First-principles data

DFT (LDA) gives a two-dimensional (2D) nanosheet of CuSnO₂ (space group P4mm) (N = 4 layers) (remark: doubtful) a work function of 5.5 eV.
DFT-PBEsol predicts that the (001) surface of HfVSe4 (space group P21/c) (8.9 Å film) has a work function of 5.1 eV.
DFT-PBEsol gives the MnP-type PtSi(010) surface (3.6 Å slab) a work function of 5.1 eV. Experiment gives PtSi (Pnma) a work function of 5.4 eV (300 K).
optB86b-vdW gives the (110) surface of WGeSi (space group I4mm) (11.5 Å film) a work function of 4.5 eV.